## a-SiO$_2$ surface at a coverage of 4.1 OH/nm², band of the Si-O stretch of O bonded to Hf and Si (mixed with the symmetric Hf-O stretch of O bonded to Hf and Si; the higher in wavenumber of 2 such; one mode per cell) at the reacting site after the step O-H* + O-HfBr3* → (O)2HfBr2* + HBr (earlier: HfBr4 binds at O-H and loses Br as HBr), 1.5 nm² cell
r²SCAN+rVV10 results
remark: one small patch, and a learned potential made the glass; the product may have lower forms
mean length of the stretching bonds: 1.618 Å
Cartesian force constant between the bond's two atoms (along the bond): 24.2 eV/Å²
share of the named motion in the band: 54 %

## Mo(110) with no preadsorbed species, band of the antisymmetric N-H stretch of NH2 bonded to two Mo (one mode per cell) at the reacting site before the step NH2* → NH* + H* (earlier: NH2 is adsorbed alone), 1.1 nm² cell
rev-vdW-DF2 results
mean length of the stretching bonds: 1.026 Å

## OH/H-terminated Si(100)-(2×1) (one of each per dimer, all OH on the same side of the dimer row), band of the symmetric Mo-O stretch of O bonded to Mo (one mode per cell) at the reacting site before the step O-H* + O-MoO2Cl* → (O)2MoO2* + HCl (earlier: MoO2Cl2 binds at O-H and loses Cl as HCl), 1.2 nm² cell
r²SCAN+rVV10 results
mean length of the stretching bonds: 1.690 Å
Cartesian force constant between the bond's two atoms (along the bond): 47.7 eV/Å²

## a-InGaZnO$_4$ surface at a coverage of 6.9 OH/nm², band of the symmetric Si-H stretch of SiH2 bonded to two O (one mode per cell) at the reacting site after the step O-SiH3* + H2O → O-SiH2(OH)* + H2 (earlier: SiH3(NiPr2) binds at O-H and loses NiPr2 as HNiPr2), 1.2 nm² cell
rev-vdW-DF2 results
remark: one small patch, and a learned potential made the glass; the product may have lower forms
mean length of the stretching bonds: 1.503 Å